- orthorhombic Tl$_2$S$_5$ in P2$_1$2$_1$2$_1$: r2SCAN+rVV10 formation energy -0.20 eV per atom